Vanadium substituting for Si (site 1 of 2) in B3Si (Imma) (1 in 8) was studied in PBEsol+DMFT, where its largest lasting moment of a d shell in the paramagnet equals 1.186 μB and its largest instantaneous moment of a d shell equals 1.934 μB.

Within PBEsol+DMFT, neutral V(Pt) (next to 6 Fe and 6 Pt) in Fe4Pt5 (I4/mmm) (27-atom cell) is found to have a largest lasting moment of a d shell in the paramagnet of 2.822 μB and a largest instantaneous moment of a d shell of 2.984 μB.